{"formula": "WS2/HfS2 heterobilayer", "xc": "HSE06 with r²SCAN's spin-orbit shift", "calculated lower sheet's gap [eV]": 2.01, "calculated upper sheet's gap [eV]": 2.04}
{"formula": "F-43m InSb(100) on Pnma LaAsTe(101)", "xc": "r²SCAN+rVV10 with HSE06 band edges", "valence offset (film less substrate) [eV]": 0.532, "conduction offset (film less substrate) [eV]": 0.166}
{"formula": "Tl3Hf on an amorphous ZrO2 substrate", "xc": "r²SCAN", "remark": "a learned potential made the glass", "work function of the parted electrode [eV]": 3.54, "unrelaxed work of separation [J/m²]": 1.33}
{"formula": "Fm-3m TiN(100) on Fm-3m HfO2(111)", "xc": "r²SCAN+rVV10", "shortest distance across [Å]": 1.97, "interface dipole [eV]": -0.175}
{"formula": "cubic PbTiO3 (100)/TiO2 (112) [I41/amd] junction", "xc": "r²SCAN+rVV10 with HSE06 band edges", "valence offset (film less substrate) [eV]": 2.83, "conduction offset (film less substrate) [eV]": 1.95}
{"formula": "V2O5 (001)/MgTe2O5 (010) junction", "xc": "r²SCAN+rVV10 with HSE06 band edges", "valence offset (film less substrate) [eV]": -2.14, "conduction offset (film less substrate) [eV]": -2.58}
{"formula": "junction between CdSe0.625Te0.375 and MgSe, strained to ZnTe (001)", "xc": "HSE06+SOC", "electron barrier from the first layer into the second [eV]": 1.05, "hole barrier from the first layer into the second [eV]": 1.27, "calculated first layer's gap [eV]": 1.07, "calculated second layer's gap [eV]": 3.39}
{"formula": "CdF2 (110)/AlN (11-20) junction", "xc": "r²SCAN+rVV10 with HSE06 band edges", "valence offset (film less substrate) [eV]": -2.22, "conduction offset (film less substrate) [eV]": -2.64}
{"formula": "TaB2 (0001) on BeAl2O4 (100), fit 2", "xc": "r²SCAN+rVV10", "shortest distance across [Å]": 2.35, "interface dipole [eV]": 1.48}
{"formula": "BeSnAsP", "sg": "Cc, #9", "xc": "r²SCAN", "energy of formation [eV per atom]": -0.27}
{"formula": "VH2 (111) contact on ZnSiAs2 (110)", "xc": "r²SCAN+rVV10 with HSE06 band edges", "remark": "this method failed a lab check: a barrier's change between two metals on one substrate", "electron barrier [eV]": 1.02, "hole barrier [eV]": 0.676}
{"formula": "P4/nmm BiOBr(001) on F-43m ZnS(110)", "xc": "r²SCAN+rVV10 with HSE06 band edges", "valence offset (film less substrate) [eV]": -1.01, "conduction offset (film less substrate) [eV]": -1.62}